Formula, System, Functional, Remark, +1/0 trap level above the silicon valence band edge [eV]
nitrided SiO2 on Si(110), "Si dangling bond (backed by three Si, a centre of the Pb family) near the interface, 0.8 Å into the Si from interface 1", r2SCAN, one site in one model; one charge is only metastable; the same calculation in HSE06 failed its lab check, -0.11